Ru [P63/mmc], ordered alloy with Ca on 1 of 16 Ru sites, neutral Ru15Ca cell of symmetry P-6m2, in tension along [0001], other stresses relaxed by DFT-r2SCAN (remark: run without spin, though a magnetic state lies lower at the highest stress) -> separation of the neighboring ruthenium atoms pulled apart most under tensile loading to 0% strain 2.689 Å, separation of the neighboring ruthenium atoms pulled apart most under tensile loading to 1% strain 2.709 Å, separation of the neighboring ruthenium atoms pulled apart most under tensile loading to 2.5% strain 2.745 Å, separation of the neighboring ruthenium atoms pulled apart most under tensile loading to 5% strain 2.814 Å, separation of the neighboring ruthenium atoms pulled apart most under tensile loading to 7.5% strain 2.903 Å, separation of the neighboring ruthenium atoms pulled apart most under tensile loading to 10% strain 3.003 Å